DFT results

Calculations on orthorhombic BMoNi in Pnma with DFT (r2SCAN) yield a magnetic moment of 0.0 μB per atom.